We ran PBE0-D3(BJ)/SMD//B3LYP-D4 on the aqueous cleavage of the Si-N bond of Si(NH2)2F-NH2 (a cluster model of silicon nitride) by HF2⁻ (3 further explicit waters, etchant at 1 mol/L, an alternative to the lowest path found, associative path) (remark: this method missed its lab check; ωB97M-V's Si-N barriers are far below those from measured etch rates) and found that its effective activation Gibbs energy at 25 °C (maximum rise above the lowest preceding minimum, reactants included) is 43.1 kJ mol⁻¹. When the aqueous cleavage of the Sb-O bond of Sb(OH)2-OSb(OH)2 (a cluster model of the native oxide of a III-V compound of Sb) by acid hydrolysis with H3O⁺ (3 further explicit waters, etchant at 1 mol/L, an alternative to the lowest path found, associative path) is calculated with LC-ωPBE-D3(BJ)/SMD//B3LYP-D4 (remark: this method missed its lab check; rough, as a constrained structure stands in for a saddle; probably too high, as the hydronium must stay beside the bond), the effective activation Gibbs energy at 25 °C (maximum rise above the lowest preceding minimum, reactants included) is 27.8 kJ mol⁻¹. We ran LC-ωPBE-D3(BJ)/SMD//B3LYP-D4 on F⁻-induced Si–N bond scission in Si(NH2)2F-NHSiH3 (a cluster representing silicon nitride) in water (6 further explicit waters, etchant at 1 mol/L, an alternative to the lowest path found, associative path) (remark: this method missed its lab check; ωB97M-V's Si-N barriers are far below those from measured etch rates) and found that its effective activation Gibbs energy at 25 °C (maximum rise above the lowest preceding minimum, reactants included) is 65.3 kJ mol⁻¹. When the aqueous cleavage of the Si-Si bond of Si(SiH3)2(OH)-SiH3 (a cluster model of silicon) by HF (no further explicit waters, etchant at 1 mol/L, direct path with no adduct) is calculated with ωB97M-V/C-PCM//B3LYP-D4 (remark: this method missed its lab check), the effective activation Gibbs energy at 25 °C (maximum rise above the lowest preceding minimum, reactants included) is 163.1 kJ mol⁻¹ and the base-10 logarithm of the per-bond Eyring rate in s⁻¹ at 25 °C and an etchant concentration of 1 mol L⁻¹ is -15.8. When the splitting of SiH2(OH)-Si(GeH3)3 (a cluster standing in for SiGe) at its Si-Si bond by HF in water (3 further explicit waters, etchant at 1 mol/L, associative path) is calculated with r2SCAN-D4/SMD//B3LYP-D4 (remark: this method missed its lab check), the effective activation Gibbs energy at 25 °C (maximum rise above the lowest preceding minimum, reactants included) is 65.2 kJ mol⁻¹ and the base-10 logarithm of the per-bond Eyring rate in s⁻¹ at 25 °C and an etchant concentration of 1 mol L⁻¹ is 1.4. When the aqueous cleavage of the Si-N bond of SiH-NH at a corner of the cage Si4(NH)6, whose other corners bear H (a cluster model of silicon nitride) by water (3 further explicit waters, in pure water, an alternative to the lowest path found, direct path with no adduct) is calculated with ωB97M-V/C-PCM//B3LYP-D4 (remark: this method missed its lab check; ωB97M-V's Si-N barriers are far below those from measured etch rates), the effective activation Gibbs energy at 25 °C (maximum rise above the lowest preceding minimum, reactants included) is 85.8 kJ mol⁻¹. We ran LC-ωPBE-D3(BJ)/SMD//B3LYP-D4 on the aqueous cleavage of the Si-O bond of Si(CH3)(OH)2-OSiH3 (a cluster model of a low-k organosilicate) by OH⁻ (3 further explicit waters, etchant at 1 mol/L, associative path) (remark: this method missed its lab check) and found that its effective activation Gibbs energy at 25 °C (maximum rise above the lowest preceding minimum, reactants included) is 69.0 kJ mol⁻¹ and its base-10 logarithm of the per-bond Eyring rate in s⁻¹ at 25 °C and an etchant concentration of 1 mol L⁻¹ is 0.7. We ran r2SCAN-D4/SMD//B3LYP-D4 on the aqueous Si(OH)3-F + H2O reaction (Si–F cleavage assisted by HF) (3 further explicit waters, etchant at 1 mol/L, an alternative to the lowest path found, associative path) (remark: this method missed its lab check) and found that its effective activation Gibbs energy at 25 °C (maximum rise above the lowest preceding minimum, reactants included) is 74.3 kJ mol⁻¹. We ran ωB97M-V/SMD//B3LYP-D4 on HCl-mediated Ge–Si bond scission in the SiGe model cluster GeH2(SiH3)-SiH3 in water (3 further explicit waters, etchant at 1 mol/L, its parts already together, direct path with no adduct) (remark: this method missed its lab check; ωB97M-V's barriers for Ge and SiGe are far above those from measured etch rates) and found that its effective activation Gibbs energy at 25 °C (maximum rise above the lowest preceding minimum, reactants included) is 152.5 kJ mol⁻¹ and its log10 k (Eyring, per bond, k in s⁻¹, 25 °C, 1 M preassociated etchant) is -13.9. When H3O⁺-assisted hydrolysis of Si(OH)F2–OSiH3 (a cluster mimicking SiO2) at the Si–O bond in water (3 further explicit waters, etchant at 1 mol/L, associative path) is calculated with LC-ωPBE-D3(BJ)/SMD//B3LYP-D4 (remark: this method missed its lab check; probably too high, as the hydronium must stay beside the bond), the effective activation Gibbs energy at 25 °C (maximum rise above the lowest preceding minimum, reactants included) is 73.9 kJ mol⁻¹ and the base-10 logarithm of the per-bond Eyring rate in s⁻¹ at 25 °C and an etchant concentration of 1 mol L⁻¹ is -0.2. When the aqueous cleavage of the Ge-Si bond of GeHF2-SiH3 (a cluster model of SiGe) by F⁻ (3 further explicit waters, etchant at 1 mol/L, an alternative to the lowest path found, associative path) is calculated with DLPNO-CCSD(T)/CBS//B3LYP-D4 plus ωB97M-V/SMD solvation (remark: this method missed its lab check; rough, as a constrained structure stands in for a saddle; ωB97M-V's barriers for Ge and SiGe are far above those from measured etch rates), the effective activation Gibbs energy at 25 °C (maximum rise above the lowest preceding minimum, reactants included) is 174.4 kJ mol⁻¹. When the aqueous cleavage of the Si-O bond of Si(OH)2-O in the ring Si(OH)2O(Si(OH)2O)3 (a cluster model of SiO2) by HF (3 further explicit waters, etchant at 1 mol/L, an alternative to the lowest path found, associative path) is calculated with r2SCAN-D4/SMD//B3LYP-D4 (remark: this method missed its lab check), the effective activation Gibbs energy at 25 °C (maximum rise above the lowest preceding minimum, reactants included) is 55.7 kJ mol⁻¹.